First-principles data

| crystal | space group | functional | remark | energy of mixing from SeS2 and NbS2 in the C2 structure [meV/atom] |
|---|---|---|---|---|
| Nb3SeS8 | C2/m | rVV10 | doubtful: the cell and its end members may not have kept one structure | 102.8 |